Simulation summary

We ran r²SCAN+rVV10 on Sn2F (I41/amd) (no spin) and found that its volume is 26 Å^3/atom. We ran DFT-r2SCAN on BeCN<sub>2</sub> (Pc, monoclinic) and found that its volume is 9 Å^3/atom. We ran DFT-r2SCAN on AlZnAgO<sub>3</sub> (C2/m, monoclinic) and found that its volume is 12 Å^3/atom. When RuTi<sub>2</sub>O<sub>5</sub> (Pmmm, orthorhombic) is calculated with r²SCAN+U, the volume is 14 Å^3/atom. When Nb<sub>2</sub>MgO<sub>4</sub> (Pbcm, orthorhombic) is calculated with DFT-r2SCAN, the volume is 11 Å^3/atom. We ran r²SCAN+rVV10 on Au<sub>3</sub>V<sub>2</sub>P<sub>3</sub> (P-6m2, hexagonal) and found that its volume is 16 Å^3/atom. We ran r²SCAN+rVV10 on Pb<sub>3</sub>CaSe<sub>4</sub> (Pm-3m, cubic) and found that its volume is 28 Å^3/atom. We ran r²SCAN+U+rVV10 on W<sub>2</sub>NiO<sub>7</sub> (C2/c, monoclinic) and found that its volume is 11 Å^3/atom.